First-principles data

Ca/Si co-substituted wurtzite AlN with cation-site fractions of 16.7% Ca and 16.7% Si, film orientation (0001), -2% biaxial strain, Al32Ca8Si8N48 simulation cell, one quasi-random structure | GGA-PBEsol (remark: not checked against measurements) | longitudinal sound speed along c at open circuit 9.79 km/s
the aqueous cleavage of the Si-H bond of Si(OSiH3)3-H (a cluster model of silicon's native oxide) by HF, 3 further explicit waters, etchant at 1 mol/L, associative path | LC-ωPBE-D3(BJ)/SMD//B3LYP-D4 (remark: this method missed its lab check) | Gibbs energy barrier at 25 °C (largest rise from the reactants or any minimum reached first) 85.3 kJ/mol | log10 of the Eyring rate per bond in s⁻¹ (25 °C, 1 mol/L of etchant) -2.1
the reaction TiCpCl3* + Al(CH3)3* → Al(CH3)3Cl* + TiCpCl2* on Al-terminated Al3Ti(110) | optB88-vdW//rev-vdW-DF2 (remark: this method puts whole depositions too far uphill) | reaction energy (each species adsorbed separately) -0.62 eV
CNH2* → NH2* + C* on Al-terminated Al3Ta(110) | harmonic transition-state theory on optB88-vdW//rev-vdW-DF2 (remark: the same calculation in rev-vdW-DF2 missed its lab check on barriers; a lower minimum than the products' lies just after the saddle) | log10 of the backward rate constant in s⁻¹ (300 °C, per site at unit coverages) 0.5